Computed values

- InGaZnO4 in P2/m, Ta on Ga's site, Ga and Zn ordered in rows, charge +2: DFT-r2SCAN q_Bader(Zn) averaged over 4 atoms 3.4 Å from the defect center 1.34 e, Bader charge of one In atom 3.7 Å from the defect center 1.95 e
- α-cristobalite SiO₂(101) with 4.9 single Si-OH groups per nm², reaction O-AlCl2* + H2O + H2O → O-AlCl(OH)* + HCl + H2O (co-reactant's ligand exchange; following O-H* + AlCl3 → O-AlCl2* + HCl; the grafted Al is bonded to one O and one OH of the surface), A = 1.63 nm² per surface cell: ωB97M-V//r2SCAN+rVV10 (remark: r2SCAN+rVV10 missed its lab check on barriers; a lower path may exist; the saddle covers only part of the step) forward reaction barrier from the adsorbed state 1.43 eV, energy of the transition state above the separated reactants -0.08 eV, reverse barrier from the adsorbed products 0.47 eV, overall activation energy, largest rise from any state to a later one, with desorption included 1.64 eV